Simulation summary

compound	space group	case	functional	remark	ΔE_f [eV]
CdZn3S3Se	P3m1	neutral zinc monovacancy (next to 1 S and 3 Se), 32-atom supercell, elemental reference states	LAK	doubtful: it includes the strain energy of another functional's geometry	4.0
Ga8PAs7	Pmm2	neutral gallium monovacancy (site 5 of 5), 32-atom supercell, elemental reference states	PET-OMAD-S (machine-learned potential)	-	3.5